With DFT-r2SCAN, we obtain for ordered Ta1.5Nb0.5O5 [Cm, no. 8] (+1.6% biaxial strain in the (001) plane) (remark: doubtful) an electron band mass of 0.47 m₀.
With GLLB-SC, we obtain for Tl2ZnF4 [I4/mmm] an electron band mass of 0.53 m₀.
Calculations on KYS2 [R-3m] with TASK yield an electron band mass of 0.61 m₀.
Calculations on Al7As4Sb3 [R3, no. 146] with DFT (LDA) yield an electron band mass of 0.31 m₀.
Calculations on Li3CuCl6 [R3, no. 146] with DFT-r2SCAN yield an electron band mass of 1.84 m₀.
Calculations on CSe2 [Pa-3, no. 205] with r2SCAN+rVV10 yield an electron band mass of 1.75 m₀.
Calculations on BaLiBi [P63/mmc] (+3.6% shear strain between [0001] and [1-100]) with GLLB-SC (remark: doubtful) yield an electron band mass of 0.35 m₀.
Calculations on SrCaSb4O8 [Cm, no. 8] with r2SCAN+D3(BJ) (remark: doubtful) yield an electron band mass of 0.92 m₀.
Calculations on CdBiI [P21/m, no. 11] with rVV10 yield an electron band mass of 0.18 m₀.
Calculations on LiHg2InSe2S2 [P-4, no. 81] with rSCAN yield an electron band mass of 0.14 m₀.
Calculations on HfZrSi2C4 [P3m1] with DFT-PBEsol (remark: doubtful) yield an electron band mass of 0.65 m₀.
With DFT-HSE06, we obtain for Na2CN2 [C2/m, no. 12] (-1% biaxial strain in the (001) plane) an electron band mass of 0.63 m₀.